DFT results

According to r²SCAN, Ga<sub>5</sub>AlAs<sub>6</sub> [Cm] (-0.5% biaxial strain parallel to (001)) has a largest Ga–ligand distance in the first coordination shell of 2.458 angstrom and a strain perpendicular to the (001) plane of 0.342 %.
At the r²SCAN level, GaAlAsP [Cm] (-1.5% strain applied along the [100] axis) shows a largest Ga–ligand distance in the first coordination shell of 2.451 angstrom and a mean transverse strain ε<sub>trans</sub> of 0.358 %.
At the GGA-PBEsol level, Ga<sub>3</sub>AlN<sub>2</sub>As<sub>2</sub> [Cmm2] (-1% biaxial strain parallel to (001)) shows a largest Ga–ligand distance in the first coordination shell of 2.059 angstrom and a strain perpendicular to the (001) plane of 1.197 %.
According to GGA-PBE, Zn<sub>2</sub>GaAl<sub>3</sub>O<sub>8</sub> [Cm] (-3% strain applied along the [001] axis) has a largest Ga–ligand distance in the first coordination shell of 2.086 angstrom and a mean transverse strain ε<sub>trans</sub> of 1.106 %.